Computed values

the reaction SiICH3* → CH3* + SiI* on Mo(110) by harmonic transition-state theory on RPBE//rev-vdW-DF2 (remark: only an estimate, as no saddle converged; a reactant or product has no intact minimum) -> log10 of the reverse rate coefficient in s⁻¹ per surface site at 300 °C, for unit coverages of the reacting species 2.1
hydrogen atom transfer from adsorbed 1,3-cyclohexadiene to the Ru(101̄1) surface to leave the adsorbed CH₂CHCHCHCHCH ring, chd: 1,3-cyclohexadiene by harmonic transition-state theory on RPBE//rev-vdW-DF2 -> log10 of the reverse rate coefficient in s⁻¹ per surface site at 300 °C, for unit coverages of the reacting species 6.0, log10 γ at 300 °C, γ = reaction probability per gas-surface collision 0.0
reaction CO* → C* + O* on Rh(111) precovered with 4.0 CHC per nm², 1.01 nm² cell by harmonic transition-state theory on RPBE//rev-vdW-DF2 (remark: the surface itself rearranges; the layer rearranges into a lower form than its reference; the barrier may be too high, as the path starts above the reactants' lowest state; the layer rearranges into a higher form than its reference, and a lower one may exist) -> log10 of the reverse rate coefficient in s⁻¹ per surface site at 300 °C, for unit coverages of the reacting species -2.6
elementary step SiI* → I* + Si* on C54-TiSi₂(111) with Si termination by harmonic transition-state theory on r2SCAN+rVV10//rev-vdW-DF2 (remark: the same calculation in rev-vdW-DF2 missed its lab check on barriers; the surface itself rearranges; the saddle is mainly another motion than the bond's breaking) -> log10 of the reverse rate coefficient in s⁻¹ per surface site at 300 °C, for unit coverages of the reacting species 7.1